First-principles data

BiCeS4Tl2 [P2/m, No. 10]
functional: HSE
calculated least direct gap: 1.72 eV

ClErO3Se [Pnma, No. 62]
functional: HSE
remark: 4f levels left out
calculated least direct gap: 6.10 eV

AgCdCl3 [C2/m, No. 12]
functional: HSE
calculated least direct gap: 3.45 eV
calculated band gap with spin-orbit coupling: 3.39 eV

Cs5O6Pa [C2/m, No. 12]
functional: HSE
calculated least direct gap: 0.68 eV

Cs2Se3U [Cmcm, No. 63]
functional: HSE
calculated least direct gap: 2.62 eV

CeK3S6U2 [C2/m, No. 12]
functional: HSE
calculated least direct gap: 0.79 eV

Ni3O24P6Sb2Ti [R3, No. 146]
functional: r2SCAN+U
calculated least direct gap: 1.70 eV
calculated band gap with spin-orbit coupling: 1.60 eV

Ag3AuIn3O8 [P-1, No. 2]
functional: r²SCAN
calculated least direct gap: 0.60 eV
calculated band gap with spin-orbit coupling: 0.43 eV

Ba2YNpS6 [P21/c]
functional: r2SCAN+rVV10
calculated least direct gap: 0.88 eV
calculated band gap with spin-orbit coupling: 0.71 eV

O6PtRbW [Imma, No. 74]
functional: HSE
calculated least direct gap: 0.18 eV

Cl6CuRbSc [C2, No. 5]
functional: r2SCAN+rVV10
calculated least direct gap: 1.25 eV

H9RaRe [P6_3/mmc, No. 194]
functional: HSE
calculated least direct gap: 5.31 eV
calculated band gap with spin-orbit coupling: 5.03 eV
calculated least direct gap with spin-orbit coupling: 5.03 eV